Simulation summary

NbGa3 in I4/mmm; DFT (r2SCAN); softest optical mode frequency at q = 0 (negative if unstable): 85.98 cm^-1
scandium(III) telluride (Sc2Te3) in C2/c; DFT (r2SCAN); K_0: 41 GPa